hexagonal C2SiTi (space group P63mc) was studied in r2SCAN meta-GGA, where its formation energy equals -0.26 eV/atom.

Within PET-MAD-S 1.6+D3(BJ) (machine-learned potential), trigonal Hf2Se6Sn (space group P-3m1) (ε_biax = +0.5% in the (0001) plane) is found to have a lowest zone-centre optic mode frequency (negative when imaginary) of 17.83 1/cm.

monoclinic Re3S4SeTe (space group Cm) was studied in TASK, where its density of states within about 0.4 eV of the Fermi energy equals 0.335 states/eV per atom.

tetragonal AgO4VZn (space group I-4) (ε_biax = -0.8% in the (100) plane) was studied in HSE06 hybrid DFT, where its calculated E_g (direct) equals 4.080 eV, its strain energy per atom equals 0.470 meV per atom and its direction-averaged in-plane stress σ_ip (positive for tension) equals -0.602 GPa.